First-principles data

formula	space group	case	functional	remark	result
monoclinic hafnium oxide	P21/c	Hf vacancy, charge -1, spin 1/2, about C1 symmetry, nucleus: O with 1 O at 1.32 Å and 1 Hf at 2.73 Å, part of the defect and with the most spin	HSE06	the state is in doubt	site-projected net spin of p character (PAW sphere) 0.537 electrons
Cl-terminated Si(100)-(2×1) (one Cl per dimer atom)	-	C atom (in C4H12HfO4; bonded to 3 H and O; one of 4 alike) of reacted Hf(OMe)4 (turned into C4H12Cl2HfO4 (with Cl2 from the slab, on Si)), at a coverage of 0.85/nm²	r2SCAN ΔSCF on r2SCAN+rVV10 geometries	its lab check passed, but had no case like this; other products may be lower	C 1s core-electron binding energy (CEBE) from the adsorbate-free substrate's vacuum level on a scale anchored to one measured line 291.74 eV
the aqueous equilibrium [In(H2O)6]³⁺ + F⁻ ⇌ [InF(H2O)5]²⁺ + H2O	-	-	LC-ωPBE-D3(BJ)/SMD//B3LYP-D4 with no outer waters	the same calculation in ωB97M-V/SMD missed its lab check; the method's mean absolute error on like measurements is 8.8 log units	log K for binding at 25 °C 20.3
the gas-phase silylation WF6 + SiH4 → W(SiH3)F5 + HF	-	-	PW6B95-D3(BJ)//ωB97X-D3(BJ)	not checked against measurements	reaction enthalpy ΔH_r (298 K) 155.9 kJ mol⁻¹
zircon-type hafnium silicate	-	oxygen–hafnium divacancy, charge -3, spin 1/2, about Cs symmetry, nucleus: O with 1 Si at 1.60 Å and 1 Hf at 1.97 Å, 4.0 Å from the atom with the most spin	HSE06	-	isotropic ¹⁷O hyperfine constant A_iso -2.45 MHz; ¹⁷O anisotropic HFCC A_aniso (A∥ = A_iso + 2A_aniso) -1.44 MHz; C_Q(¹⁷O) -3.65 MHz; asymmetry of the EFG tensor 0.07; Voronoi spin population of the atom 0.017 electrons; site-projected net spin of p character (PAW sphere) 0.007 electrons
reaction MoH(Cp)* → Mo(Cp)* + H* on Si-terminated tetragonal MoSi2(112)	-	-	optB88-vdW//rev-vdW-DF2	the same calculation in rev-vdW-DF2 missed its lab check	transition-state energy relative to the adsorbed reactant 0.06 eV
4H-silicon carbide	P63mc	Pt in an interstitial position, M_tot = 1 μ_B at q = +1, M_tot = 0 μ_B at q = 0	r²SCAN	this method missed its lab check	(+/0) CTL above the VBM 0.72 eV; donor ionization energy (+/0) 1.89 eV
bond scission in SiCl2N(C(CH3)(NCH(CH3)2))(CH(CH3)2)* giving iPr-amd* + SiCl2* on CoSi(100) with mixed Co/Si termination	-	iPr-amd: N,N'-diisopropylacetamidinate	rev-vdW-DF2	this method missed its lab check	transition-state energy relative to the adsorbed reactant 0.22 eV
the gas-phase dissociative ionization e⁻ + ZnMe → Zn + CH3⁺ + 2 e⁻	-	-	ωB97M-V//ωB97X-D3(BJ)	not checked against measurements	0 K thermochemical limit for the reaction 10.38 eV
beta-silicon nitride	P63/m	migration of the Ca interstitial, path: the lowest for long-range travel along one line, charge +2	HSE06	not checked against measurements	lowest eigenvalue of the saddle-point elastic dipole tensor relative to the orientation-averaged ground state (positive for lattice expansion) -0.1 eV; ΔP_2 (ΔP_1 ≤ ΔP_2 ≤ ΔP_3), principal values of the saddle-point elastic dipole minus the orientation-averaged ground-state dipole, positive = expansive 1.2 eV; max. principal value of the migration dipole tensor, transition state minus orientational average of the ground state (> 0 for expansion) 1.2 eV
wurtzite AlN	P63mc	interstitial H, net spin 0 μB at charge +1 and 1 μB at charge 0, in a metastable form at charge +1	r²SCAN	one charge is never the lowest (negative U); one vibration describes it poorly; such values missed their lab check	Huang–Rhys factor on the q = +1 potential energy surface, starting from the q = 0 structure 16; 1D effective phonon energy ħΩ, charge +1, +1/0 CCD 219 meV; 1D effective phonon energy ħΩ, charge 0, +1/0 CCD 69 meV
freestanding ZrO2 membrane with (-101) faces and 8 cation layers, derived from the monoclinic P21/c polymorph	-	pristine surfaces, ε_biaxial = +1.5%	one-shot HSE06 on r2SCAN+rVV10 orbitals and geometries	not checked against measurements; the k-mesh can miss a band edge	ionisation energy (mean of both faces) 7.37 eV; E_ea averaged over the two sides 1.78 eV; calculated E_gap (counting any surface states) 5.59 eV
adsorbate-free Ru(0001)	-	S atom (in C4H4S; bonded to C, and to 2 Ru of the surface) of reacted thiophene (rearranged), at a coverage of 0.99/nm²	r2SCAN+rVV10	other products may be lower	d(S–C) 1.79 Å; minimum adsorbate–substrate bond length d(S–Ru) 2.32 Å; length of the longest bond from sulfur to surface ruthenium 2.35 Å; Δz above the uppermost heavy atom of the adsorbate-free surface 2.0 Å
a-InGaO (In:Ga = 1:1)	-	O atom (bonded to 3 Ga; 2.46 Å from the defect) at an O vacancy holding one H (charge +1; as H on metal; the missing O was bonded to 2 In and 2 Ga; nearest metals In at 2.2 Å, Ga at 2.4 Å, Ga at 2.4 Å, In at 2.8 Å and Ga at 3.4 Å)	HSE06 on r2SCAN geometries	such values missed their lab check; a learned potential made the glass	¹⁷O quadrupolar coupling constant C_Q 6.80 MHz
gaseous Se(iPr)	-	name: isopropylselenium	binary-encounter-Bethe (BEB) theory on Hartree-Fock orbitals with an ωB97M-V threshold	not checked against measurements	Maxwellian-averaged ionization rate coefficient at an electron temperature of 2 eV 4.7e-16 m³/s; Maxwellian-averaged ionization rate coefficient at an electron temperature of 3 eV 3.3e-15 m³/s; Maxwellian-averaged ionization rate coefficient at an electron temperature of 5 eV 1.9e-14 m³/s; Maxwellian-averaged ionization rate coefficient at an electron temperature of 10 eV 9e-14 m³/s
polar orthorhombic (space group No. 29) Hf0.5Zr0.5O2 co-substituted with La (3.12% of cation sites) and Sc (3.12% of cation sites) plus compensating O-site vacancies (1.56% of O sites)	-	fully relaxed at zero stress, one Hf15Zr15LaScO63 special quasirandom structure, uniform switching path that exchanges the polar and spacer layers	HSE06 on r2SCAN+rVV10 geometries	not checked against measurements; may be too low, as this method's own top may lie elsewhere; another path to the same state is lower	switching barrier E_b 49.4 meV per formula unit
breakdown of Al(CH3)3Cl already adsorbed on Al/Ir-terminated IrAl(110) into Al(CH3)2Cl* and CH3*	-	-	rev-vdW-DF2	this method puts whole depositions too far uphill	energy change of the surface reaction, each species adsorbed on its own -1.03 eV
OH-terminated amorphous SiO2 (4.1 OH nm⁻²)	-	reaction [C4H10O3P]* + Mo(CO)6 → [C4H10O3P]Mo(CO)5* + CO at a full inhibitor layer of butylphosphonic acid (bound by BuPO3H2 + OH* → PC4H10O3* + H2O; 3.4 per nm²), less one molecule per cell,, in-plane cell area 1.45 nm²	r2SCAN+rVV10	an unconfirmed saddle; one patch of a glass that a learned potential made; the slab has a lower form	transition-state Bader charge of the reacting O atom -1.52 e; transition-state Bader charge of the reacting Mo atom 1.50 e; transition-state Bader charge of the reacting C atom 1.13 e
N on O's site in amorphous In-Ga-Zn oxide (In:Ga:Zn = 1:1:2)	-	at an O site originally bonded to In at 2.04 Å, Zn at 2.07 Å, Zn at 2.10 Å, In at 2.17 Å	DD-PBE0	a learned potential made the glass; not checked against measurements, and a related check on crystals missed; a single hole may be bound too weakly; one site in one model	donor ionization energy (+/0) 1.07 eV; (0/-) CTL below the CBM 1.43 eV; (+/0) CTL above the VBM 2.43 eV; acceptor ionization energy (0/-) 2.07 eV
hydroxylated (0001) surface of α-Al2O3 with a bridging OH density of 15.3 nm⁻²	-	reaction O-H* + Hf(NEt2)4 → O-Hf(NEt2)3* + HNEt2 (first ligand exchange), in-plane supercell area 1.37 nm²	HSE06-D3(BJ)//r2SCAN+rVV10	not checked against measurements; includes a rearrangement after desorption; other bonds change too	desorption energy of the gaseous product -1.18 eV
Co(iPr-dad) adsorbed on Al/Co-terminated CoAl(110)	-	iPr-dad: 1,4-diisopropyl-1,4-diazabutadiene	rev-vdW-DF2	this method missed its lab check	energy of formation from Co(s), CH4(g), NH3(g) and H2(g) 6.48 eV
a-InGaO (In:Ga = 1:2)	-	Ga atom (with a share of the trapped electrons; neighbours O at 1.87, 1.89 and 1.93 Å; nearest metal In at 2.69 Å; 4.56 Å from the defect) at interstitial H (charge -1; as a hydroxyl; nearest metals Ga at 2.5 Å, In at 2.6 Å, Ga at 2.6 Å, In at 2.8 Å and Ga at 2.9 Å)	r2SCAN ΔSCF	not checked against measurements; a learned potential made the glass; metals trap two of the electrons, and in HSE06 such forms are almost never as stable as charge +1; includes a lasting rearrangement of the glass; without the cell's charged background, about 0.2 eV higher per unit of positive charge	Ga 2p BE shift vs. mean Ga BE of the defect-free film -0.27 eV
5-layer stack of WSe2 in AbA CaC AbA BcB CaC stacking	-	stacking order: bottom → top, anions: uppercase	LDA	not checked against measurements	E_VBM − E_vac (top side) -5.162 eV; energy of the conduction band bottom with the top-side vacuum level set to zero -4.219 eV
wurtzite GaN with Zr on 12.5% of the cation sites and compensating vacancies on 4.17% of the cation sites	-	stress-free, one quasi-random Ga40Zr6N48 cell, single domain	GGA-PBEsol	not checked against measurements	elastic tensor component C11 284 GPa; elastic tensor component C12 125 GPa; elastic tensor component C13 97 GPa; elastic tensor component C33 264 GPa; elastic tensor component C44 77 GPa
atomic N adsorbed on hydroxylated wurtzite ZnO(10-10), with 3.0 terminal OH, 3.0 bridging OH and 3.0 H2O per nm²	-	coverage 0.75 per nm²	RPBE-D3//r2SCAN+rVV10	not checked against measurements; at best metastable, as a reacted form is lower in r2SCAN+rVV10; a bond of the surface opens	adsorption energy (negative if bound) -1.08 eV; E_ads (vs. ½ N2) 3.97 eV
F on O's site in amorphous In-Ga-Zn oxide (In:Ga:Zn = 1:4:1)	-	at an O site originally bonded to Zn at 1.96 Å, Zn at 1.98 Å, Ga at 2.02 Å, In at 2.17 Å	HISS	a learned potential made the glass; not checked against measurements; one site in one model	(+/-) CTL below the CBM 0.15 eV
Pt/Mo(110), single adatom at a close-packed step	-	-	r2SCAN+rVV10	this method missed its lab check on barriers; the slab's magnetism may be an artefact	upper-terrace diffusion barrier (hopping) 0.623 eV; diffusion barrier for hopping along the lower step edge 0.483 eV; E_a for step descent by hopping (initial state at the upper step edge) 0.730 eV; Ehrlich–Schwoebel barrier for hopping (step-descent saddle energy minus terrace saddle energy) 0.274 eV; step-descent barrier by exchange, from the upper step edge 0.880 eV; Schwoebel barrier for exchange at the step edge (descent saddle less terrace saddle) 0.424 eV
Ga2O3 (amorphous)	-	Ga atom (bonded to 5 O at 1.78 to 2.06 Å), pristine structure from quench run 2	r2SCAN with semicore states	such values missed their lab check; a learned potential made the glass	nuclear quadrupole coupling constant C_Q of ⁷¹Ga -13.0 MHz
Ti-doped W(100) (one substitutional dopant, site 3.1 Å below the surface)	-	-	r2SCAN+rVV10 on rescaled rev-vdW-DF2 geometries	the same calculation in rev-vdW-DF2 missed its lab check on pure metals	substitution energy of Ti for W relative to bulk Ti and bulk W -0.75 eV; seg. energy (ref. like site at depth 4.6 Å, negative favors this site) -0.31 eV
the gas-phase reaction Al(CH3)ClI → AlI + CH3Cl	-	-	transition-state theory on CCSD(T)//PBE0-D3(BJ) with Lindemann falloff	the same calculation in ωB97M-V missed its lab check on main-group rates	log10 k(T, p) in s⁻¹ for T = 300 °C, p = 100 Pa, bath gas N2 -26.0
gas-phase dissociation Mo(NMe2)2 → Mo(NMe2) + NMe2	-	-	ωB97M-V//ωB97X-D3(BJ)	not checked against measurements	energy required to break the bond at T = 0 K 3.12 eV
Nb(CH3)3Cl2(ads) → Nb(CH2)(CH3)2Cl2(ads) + H(ads) on Si-terminated NbSi2(10-12)	-	-	harmonic transition-state theory on r2SCAN+rVV10//rev-vdW-DF2	the same calculation in rev-vdW-DF2 missed its lab check on barriers; the barrier may be too low, as DFT didn't follow the whole path	log10 of the rate constant of the forward reaction in s⁻¹ at 200 °C 8.6; log10 of the rate constant of the forward reaction in s⁻¹ at 300 °C 9.3; log10 of the rate constant of the forward reaction in s⁻¹ at 400 °C 9.9; log10 of the reactive sticking coefficient at 300 °C 0.0